Calculated properties

reaction Mo(CH2CHCH2)Cp(CO)2* + O* → Mo(CH2CHCH2)Cp(CO)* + CO2* on Mo(110) / harmonic transition-state theory on RPBE//rev-vdW-DF2 / log10 of the forward rate coefficient in s⁻¹ per surface site at 200 °C, for unit coverages of the reactants: -6.2 / log10 of the forward rate coefficient in s⁻¹ per surface site at 300 °C, for unit coverages of the reactants: -2.8 / log10 of the forward rate coefficient in s⁻¹ per surface site at 400 °C, for unit coverages of the reactants: -0.4 / log10 of the reverse reaction rate per site in s⁻¹ at unit coverages and 300 °C: 8.6
elementary step CHCC* + * → CCC* + H* on TaSi2(10-12) with Si termination / harmonic transition-state theory on rev-vdW-DF2 (remark: this method missed its lab check on barriers; the surface itself rearranges) / base-10 logarithm of the forward reaction rate constant in s⁻¹ at 200 °C: 1.2 / base-10 logarithm of the forward reaction rate constant in s⁻¹ at 300 °C: 3.3 / base-10 logarithm of the forward reaction rate constant in s⁻¹ at 400 °C: 4.7 / log10 of the reverse reaction rate per site in s⁻¹ at unit coverages and 300 °C: 5.3
decomposition of chemisorbed or physisorbed Hf(NH2) to surface-bound Hf(NH) and H on Hf/N-terminated HfN(100) / harmonic transition-state theory on optB88-vdW//rev-vdW-DF2 (remark: the same calculation in rev-vdW-DF2 missed its lab check on barriers; the program warned about an electronic state; the barrier may be too low, as DFT didn't follow the whole path) / base-10 logarithm of the forward reaction rate constant in s⁻¹ at 200 °C: 5.7 / base-10 logarithm of the forward reaction rate constant in s⁻¹ at 300 °C: 7.0 / base-10 logarithm of the forward reaction rate constant in s⁻¹ at 400 °C: 7.9 / log10 of the reverse reaction rate per site in s⁻¹ at unit coverages and 300 °C: -0.3
Cl-transfer step from adsorbed BH2Cl to the Rh(111) surface, BH2Cl* → BH2* + Cl* / harmonic transition-state theory on RPBE//rev-vdW-DF2 / base-10 logarithm of the forward reaction rate constant in s⁻¹ at 200 °C: 7.3 / base-10 logarithm of the forward reaction rate constant in s⁻¹ at 300 °C: 8.2 / base-10 logarithm of the forward reaction rate constant in s⁻¹ at 400 °C: 8.9 / log10 of the reverse reaction rate per site in s⁻¹ at unit coverages and 300 °C: 6.0 / log10 of the reaction probability per incident gas molecule at 300 °C: 0.0
splitting of the NO adsorbate into nitrogen and oxygen adatoms on the silicon-terminated (011) face of PtSi (unit-cell edges b < a < c) / harmonic transition-state theory on optB88-vdW//rev-vdW-DF2 (remark: the same calculation in rev-vdW-DF2 missed its lab check on barriers) / base-10 logarithm of the forward reaction rate constant in s⁻¹ at 200 °C: 9.2 / base-10 logarithm of the forward reaction rate constant in s⁻¹ at 300 °C: 9.9 / base-10 logarithm of the forward reaction rate constant in s⁻¹ at 400 °C: 10.4
*Ru(CH2CHCHCH2) + *O → *Ru(CH2CHCHCH) + *OH on Ru(10-11) / harmonic transition-state theory on optB88-vdW//rev-vdW-DF2 (remark: the same calculation in rev-vdW-DF2 missed its lab check on barriers) / log10 of the forward rate coefficient in s⁻¹ per surface site at 200 °C, for unit coverages of the reactants: -1.0 / log10 of the forward rate coefficient in s⁻¹ per surface site at 300 °C, for unit coverages of the reactants: 1.5 / log10 of the forward rate coefficient in s⁻¹ per surface site at 400 °C, for unit coverages of the reactants: 3.2 / log10 of the reverse reaction rate per site in s⁻¹ at unit coverages and 300 °C: 4.4
the reaction BHOCH(CH2N(CH3)2)(CH3)* → dmap* + BH* on Ni(111), dmap: 1-dimethylamino-2-propoxide / harmonic transition-state theory on rev-vdW-DF2 (remark: this method missed its lab check on barriers) / base-10 logarithm of the forward reaction rate constant in s⁻¹ at 200 °C: -1.6 / base-10 logarithm of the forward reaction rate constant in s⁻¹ at 300 °C: 0.9 / base-10 logarithm of the forward reaction rate constant in s⁻¹ at 400 °C: 2.7 / log10 of the reverse reaction rate per site in s⁻¹ at unit coverages and 300 °C: 6.2
reaction Ti(CH3NCH2)(N(CH3)2)* → Ti(N(CH3)2)* + CH3NCH2* on Si/Ti-terminated C54-TiSi2(131) (axes a < b < c) / harmonic transition-state theory on r2SCAN+rVV10//rev-vdW-DF2 (remark: the same calculation in rev-vdW-DF2 missed its lab check on barriers; the barrier may be too low, as DFT didn't follow the whole path) / base-10 logarithm of the forward reaction rate constant in s⁻¹ at 200 °C: -6.5 / base-10 logarithm of the forward reaction rate constant in s⁻¹ at 300 °C: -3.2 / base-10 logarithm of the forward reaction rate constant in s⁻¹ at 400 °C: -0.9 / log10 of the reverse reaction rate per site in s⁻¹ at unit coverages and 300 °C: 6.4
the reaction Ni(acac)* → Ni* + acac* on Si-terminated NiSi2(111), acac: acetylacetonate / harmonic transition-state theory on optB88-vdW//rev-vdW-DF2 (remark: the same calculation in rev-vdW-DF2 missed its lab check on barriers; the barrier may be far too high, as the path may not begin at the reactant's lowest pose; an earlier saddle may be higher) / base-10 logarithm of the forward reaction rate constant in s⁻¹ at 200 °C: 6.5 / base-10 logarithm of the forward reaction rate constant in s⁻¹ at 300 °C: 7.9 / base-10 logarithm of the forward reaction rate constant in s⁻¹ at 400 °C: 8.8 / log10 of the reverse reaction rate per site in s⁻¹ at unit coverages and 300 °C: 8.1
the reaction Ta(HCl)(NH)* → Ta(NH)* + HCl* on N-terminated ε-TaN(10-11) / harmonic transition-state theory on optB88-vdW//rev-vdW-DF2 (remark: the same calculation in rev-vdW-DF2 missed its lab check on barriers; a lower path, on which other bonds change too, may exist; a reactant or product has no intact minimum; further bonds break past the saddle) / base-10 logarithm of the forward reaction rate constant in s⁻¹ at 200 °C: 6.8 / base-10 logarithm of the forward reaction rate constant in s⁻¹ at 300 °C: 7.9 / base-10 logarithm of the forward reaction rate constant in s⁻¹ at 400 °C: 8.7
the reaction Ta(CH3C(CH2)CH3)Cl4* → TaCl4* + CH3C(CH2)CH3* on Al-terminated Al3Ta(110) / harmonic transition-state theory on r2SCAN+rVV10//rev-vdW-DF2 (remark: the same calculation in rev-vdW-DF2 missed its lab check on barriers) / base-10 logarithm of the forward reaction rate constant in s⁻¹ at 200 °C: 9.7 / base-10 logarithm of the forward reaction rate constant in s⁻¹ at 300 °C: 10.2 / base-10 logarithm of the forward reaction rate constant in s⁻¹ at 400 °C: 10.6
surface reaction Al(N(CH3)2)Cl(ads) → AlCl(ads) + N(CH3)2(ads) on Al-terminated γ-TiAl(110) / harmonic transition-state theory on RPBE//rev-vdW-DF2 / base-10 logarithm of the forward reaction rate constant in s⁻¹ at 200 °C: 4.6 / base-10 logarithm of the forward reaction rate constant in s⁻¹ at 300 °C: 6.2 / base-10 logarithm of the forward reaction rate constant in s⁻¹ at 400 °C: 7.2 / log10 of the reverse reaction rate per site in s⁻¹ at unit coverages and 300 °C: 9.4
Al(CH3)3* dissociation into Al(CH3)2* and CH3* on W(110) / harmonic transition-state theory on RPBE//rev-vdW-DF2 (remark: the saddle is mainly another motion than the bond's breaking) / base-10 logarithm of the forward reaction rate constant in s⁻¹ at 200 °C: 13.0 / base-10 logarithm of the forward reaction rate constant in s⁻¹ at 300 °C: 13.1 / base-10 logarithm of the forward reaction rate constant in s⁻¹ at 400 °C: 13.1 / log10 of the reverse reaction rate per site in s⁻¹ at unit coverages and 300 °C: 5.0 / log10 of the reaction probability per incident gas molecule at 300 °C: -1.0
elementary step AlH(CH3)Cl* + * → Al(CH3)Cl* + H* on RuAl(100) with Al termination / harmonic transition-state theory on rev-vdW-DF2 (remark: this method missed its lab check on barriers) / base-10 logarithm of the forward reaction rate constant in s⁻¹ at 200 °C: 3.2 / base-10 logarithm of the forward reaction rate constant in s⁻¹ at 300 °C: 5.1 / base-10 logarithm of the forward reaction rate constant in s⁻¹ at 400 °C: 6.4 / log10 of the reverse reaction rate per site in s⁻¹ at unit coverages and 300 °C: 11.3 / log10 of the reaction probability per incident gas molecule at 300 °C: 0.0
reaction Ni(acac)2* → Ni(CH3C(O)CC(CH3)O)(acac)* + H* on Al/Ni-terminated NiAl(110) precovered with 7.3 CH3 per nm², 1.64 nm² cell, acac: acetylacetonate / harmonic transition-state theory on r2SCAN+rVV10//rev-vdW-DF2 (remark: the same calculation in rev-vdW-DF2 missed its lab check on clean surfaces' barriers; may be too fast, as any rise to the separated fragments isn't counted) / base-10 logarithm of the forward reaction rate constant in s⁻¹ at 200 °C: -9.6 / base-10 logarithm of the forward reaction rate constant in s⁻¹ at 300 °C: -6.0 / base-10 logarithm of the forward reaction rate constant in s⁻¹ at 400 °C: -3.4 / log10 of the probability of reaction per impinging gas molecule at 300 °C, provided the layer does not block it: -15.2
the reaction OSiO* → SiO* + O* on Al-terminated Al3Ti(110) / harmonic transition-state theory on rev-vdW-DF2 (remark: this method missed its lab check on barriers; the surface itself rearranges) / base-10 logarithm of the forward reaction rate constant in s⁻¹ at 200 °C: 9.6 / base-10 logarithm of the forward reaction rate constant in s⁻¹ at 300 °C: 10.3 / base-10 logarithm of the forward reaction rate constant in s⁻¹ at 400 °C: 10.8